Simulation summary

- FePd4In5 (P4/mmm): DFT-r2SCAN net magnetic moment μ 0.23 Bohr magnetons per atom
- Cu4ZrSnTe6 (Cm): DFT-r2SCAN avg. NN distance at the Te site (4 neighbors) 2.660 Å